First-principles data

## Ag5NpO5 (space group C2/m)
HSE06 hybrid DFT results
computed min. direct gap: 0.39 eV
computed band gap with SOC: 0.22 eV
computed minimum vertical band gap in the presence of SOC: 0.35 eV

## Ba2GdPaO6 (space group C2/m)
HSE06 hybrid DFT results
computed min. direct gap: 5.36 eV
computed band gap with SOC: 5.07 eV

## scandium metaphosphate (space group Cc)
HSE06 hybrid DFT results
computed min. direct gap: 7.39 eV
computed band gap with SOC: 7.39 eV

## C13H15NO4Zn (space group P-1)
HSE06 hybrid DFT results
computed min. direct gap: 3.12 eV
computed band gap with SOC: 3.12 eV